Calculated properties

orthorhombic Pd3 Si3 Ti1 (space group Pnma) by r²SCAN → formation energy -0.52 eV/atom
cubic Fe1 Mg1 Y4 (space group F4̄3m) by r²SCAN → density 4.36 g/cm³, energy above competing phases 84 meV/atom, cohesive energy 3.77 eV/atom, states at Fermi level 1.07 per eV per atom
triclinic Ga1 O6 Sn1 Ta1 (space group P1̄) by r2SCAN+rVV10 → volume 11.0 Å³/atom
cubic C1 Cr1 Fe2 Nb3 (space group Fd3̄m) by r²SCAN → shear modulus 119 GPa, Young's modulus 296 GPa
orthorhombic Al1 N4 Ta1 Ti1 (space group Pnma) by r²SCAN → formation energy -1.30 eV/atom
Fe4Mo2O9 (space group P-1) by r2SCAN+U → shear modulus 79 GPa, Young's modulus 209 GPa
orthorhombic Bi4 O12 Tc3 (space group Aea2) by HSE → largest atomic moment 1.62 μB, magnetisation 0.00 T, lead of parallel spins over the best other order -98 meV per magnetic atom
RaAc2O4 (space group Fd-3m) by r²SCAN → mean linear thermal expansion at 300 K in the full quasi-harmonic approximation by r2SCAN 6.8 10⁻⁶/K, share of the positive part of the expansion at 300 K that modes with a negative Grüneisen parameter cancel, by r2SCAN 18 %
ZrVSbO7 (space group P21/m) by r2SCAN+rVV10 → density 4.37 g/cm³, energy above competing phases -1 meV/atom, cohesive energy 5.91 eV/atom
orthorhombic Ba3 Fe1 N4 Ti1 (space group Pnna) by r²SCAN → density 5.73 g/cm³, energy above competing phases 105 meV/atom, cohesive energy 4.80 eV/atom
monoclinic ordered Hg₀.₄Zn₀.₆Te (space group C2) by r2SCAN+rVV10 → net magnetic moment 0.00 μB/atom
orthorhombic CuGeO₃ (space group Pmma) by r2SCAN+U → formation energy -1.46 eV/atom
monoclinic Co1 Cu1 In1 O4 (space group P2₁/c) by r2SCAN+U → volume 11.5 Å³/atom
NaRuO2F2 (space group P-421c) by r²SCAN → net magnetic moment 0.00 μB/atom
monoclinic Fe(CH₆N₃)₂(SO₄)₂F (space group C2/c) by r2SCAN+rVV10 → density 2.15 g/cm³, energy above competing phases 30 meV/atom, cohesive energy 4.24 eV/atom
tetragonal Hf1 La1 O5 Sc1 (space group I4/mmm) by r²SCAN → formation energy -3.71 eV/atom